Calculated properties

At the DFT-r2SCAN level, MoGeO₄(110) [I4₁md, no. 109] (4.5 Å film) shows a mean distance to the nearest neighbour of 1.810 Å, a distance between the film's outermost nuclei of 4.904 Å and a shortest distance between two atoms of 1.700 Å.
According to DFT-r2SCAN, ScTi₂PtN(100) [I4/mcm, no. 140] (8.5 Å film) has a mean distance to the nearest neighbour of 2.175 Å, a distance between the film's outermost nuclei of 7.449 Å and a shortest distance between two atoms of 1.966 Å.
According to DFT-r2SCAN, the (110) surface of Ba2Ti3Se8 [C2/m] (13.2 Å film) has a mean distance to the nearest neighbour of 2.574 Å, a distance between the film's outermost nuclei of 11.36 Å and a shortest distance between two atoms of 2.380 Å.
At the DFT-PBEsol level, UPdSn(10-10) [P6₃/mmc, no. 194] (12.8 Å film) shows a mean distance to the nearest neighbour of 2.795 Å, a distance between the film's outermost nuclei of 11.44 Å and a shortest distance between two atoms of 2.679 Å.
At the DFT-PBEsol level, Ti₆CBi₂(101) [I4/mmm, no. 139] (14.5 Å film) shows a mean distance to the nearest neighbour of 2.289 Å, a distance between the film's outermost nuclei of 12.73 Å and a shortest distance between two atoms of 2.043 Å.
According to DFT-r2SCAN, the (10-10) surface of In2S [P31m] (5.7 Å film) has a mean distance to the nearest neighbour of 2.694 Å, a distance between the film's outermost nuclei of 4.157 Å and a shortest distance between two atoms of 2.646 Å.
According to DFT-r2SCAN, Cu₂SiTe₃(100) [Imm2, no. 44] (4.2 Å film) has a mean distance to the nearest neighbour of 2.467 Å, a distance between the film's outermost nuclei of 2.705 Å and a shortest distance between two atoms of 2.434 Å.
According to r²SCAN+D3(BJ), a freestanding sheet of ZrPt₂Se₄Te₂ [Cm, no. 8] (2 layers) has a mean distance to the nearest neighbour of 2.584 Å, a height between the outermost atoms of 9.557 Å and a mean spacing of the layers of 6.062 Å.
According to DFT-r2SCAN, WMoGe₄(110) [P4/mmm, no. 123] (7.0 Å film) has a mean distance to the nearest neighbour of 2.572 Å, a distance between the film's outermost nuclei of 4.921 Å and a shortest distance between two atoms of 2.536 Å.
At the DFT-PBEsol level, a (10-11) slab of Mg₈Ag₆Sn (about 13 Å thick (on the ordered crystal's own axes), with Li for the outermost Ag) shows a mean distance to the nearest neighbour of 2.769 Å, a height between the outermost atoms of 11.65 Å and a distance from a replaced site to the nearest atom of the rest of the film of 2.905 Å.
At the DFT-r2SCAN level, SrMg₂Au(110) [Cmcm, no. 63] (8.2 Å film) shows a mean distance to the nearest neighbour of 2.838 Å, a distance between the film's outermost nuclei of 6.613 Å and a shortest distance between two atoms of 2.714 Å.
At the DFT-r2SCAN level, TaNbC₂(101) [I4₁/amd, no. 141] (4.0 Å film) shows a mean distance to the nearest neighbour of 2.033 Å, a distance between the film's outermost nuclei of 3.037 Å and a shortest distance between two atoms of 1.985 Å.
At the DFT-PBEsol level, Ir₂Co₃Ag(11-20) [P3m1, no. 156] (8.0 Å film) shows a mean distance to the nearest neighbour of 2.442 Å, a distance between the film's outermost nuclei of 7.204 Å and a shortest distance between two atoms of 2.302 Å.
At the DFT-HSE06 level, MgCd₄SeTe₄(010) [Cm, no. 8] (6.8 Å film) shows a mean distance to the nearest neighbour of 2.712 Å, a distance between the film's outermost nuclei of 5.006 Å and a shortest distance between two atoms of 2.593 Å.
According to DFT-r2SCAN, SrIr₂Ge₂(100) [I4/mmm, no. 139] (4.2 Å film) has a mean distance to the nearest neighbour of 2.538 Å, a distance between the film's outermost nuclei of 2.694 Å and a shortest distance between two atoms of 2.388 Å.
According to DFT-PBEsol, a (110) film of MnPd4Cu4 (about 11 Å thick (on the ordered crystal's own axes), with Zn for the outermost Cu) has a mean distance to the nearest neighbour of 2.558 Å, a height between the outermost atoms of 9.467 Å and a distance from a replaced site to the nearest atom of the rest of the film of 2.587 Å.
At the DFT-PBEsol level, a (100) film of IrCuZnGa (about 10 Å thick, with Li for the outermost Cu) shows a mean distance to the nearest neighbour of 2.572 Å, a height between the outermost atoms of 8.020 Å and a distance from a replaced site to the nearest atom of the rest of the film of 2.723 Å.
According to HSE06+D3, a freestanding sheet of SbSeCl [C2/m, no. 12] (4 layers) has a mean distance to the nearest neighbour of 2.664 Å, a height between the outermost atoms of 22.23 Å and a mean spacing of the layers of 6.289 Å.
According to DFT-r2SCAN, Rh₂ZnB(110) [Cmcm, no. 63] (8.4 Å film) has a mean distance to the nearest neighbour of 2.191 Å, a distance between the film's outermost nuclei of 7.370 Å and a shortest distance between two atoms of 2.007 Å.
According to DFT-r2SCAN, YZn₂Ga₂(100) [I4/mmm, no. 139] (8.1 Å film) has a mean distance to the nearest neighbour of 2.641 Å, a distance between the film's outermost nuclei of 6.488 Å and a shortest distance between two atoms of 2.412 Å.
At the DFT-r2SCAN level, the (10-10) surface of CrRhAs [P-62m] (16.6 Å film) (remark: not the ground state) shows a mean distance to the nearest neighbour of 2.505 Å, a distance between the film's outermost nuclei of 15.38 Å and a shortest distance between two atoms of 2.427 Å.
At the DFT-HSE06 level, the (110) surface of ScMoO4F [C2/m] (10.5 Å film) shows a mean distance to the nearest neighbour of 1.795 Å, a distance between the film's outermost nuclei of 11.92 Å and a shortest distance between two atoms of 1.683 Å.
At the DFT-r2SCAN level, Ti₂MoC₃(001) [Pnma, no. 62] (13.7 Å film) shows a mean distance to the nearest neighbour of 2.094 Å, a distance between the film's outermost nuclei of 12.37 Å and a shortest distance between two atoms of 1.984 Å.
According to DFT-r2SCAN, CoPt₄Pd(110) [P4/mmm, no. 123] (7.7 Å film) has a mean distance to the nearest neighbour of 2.647 Å, a distance between the film's outermost nuclei of 6.006 Å and a shortest distance between two atoms of 2.551 Å.
According to DFT-r2SCAN, La₅Ir₂(001) [C2/c, no. 15] (10.9 Å film) has a mean distance to the nearest neighbour of 2.799 Å, a distance between the film's outermost nuclei of 9.550 Å and a shortest distance between two atoms of 2.640 Å.
According to DFT-r2SCAN, the (100) surface of In2GaAsSb2 [I-4m2] (4.4 Å film) has a mean distance to the nearest neighbour of 2.616 Å, a distance between the film's outermost nuclei of 3.584 Å and a shortest distance between two atoms of 2.582 Å.
At the DFT-r2SCAN level, the (100) surface of V5Ga3 [I-4m2] (5.5 Å film) shows a mean distance to the nearest neighbour of 2.553 Å, a distance between the film's outermost nuclei of 3.953 Å and a shortest distance between two atoms of 2.445 Å.
At the DFT-r2SCAN level, the (110) surface of RuO2 [C2/m] (9.0 Å film) shows a mean distance to the nearest neighbour of 1.886 Å, a distance between the film's outermost nuclei of 8.588 Å and a shortest distance between two atoms of 1.812 Å.
According to DFT-r2SCAN, MgScNiCu(110) [F-43m, no. 216] (4.4 Å film) has a mean distance to the nearest neighbour of 2.469 Å, a distance between the film's outermost nuclei of 2.420 Å and a shortest distance between two atoms of 2.392 Å.
According to DFT-r2SCAN, CrBr₂(001) [P4₂/mnm, no. 136] (9.4 Å film) has a mean distance to the nearest neighbour of 2.556 Å, a distance between the film's outermost nuclei of 7.269 Å and a shortest distance between two atoms of 2.490 Å.
According to DFT-r2SCAN, the (110) surface of LaIr2Al3 [Cmcm] (6.2 Å film) has a mean distance to the nearest neighbour of 2.562 Å, a distance between the film's outermost nuclei of 5.897 Å and a shortest distance between two atoms of 2.442 Å.
According to DFT-r2SCAN, Nb₈Ir(100) [I4/mmm, no. 139] (19.4 Å film) has a mean distance to the nearest neighbour of 2.773 Å, a distance between the film's outermost nuclei of 17.72 Å and a shortest distance between two atoms of 2.673 Å.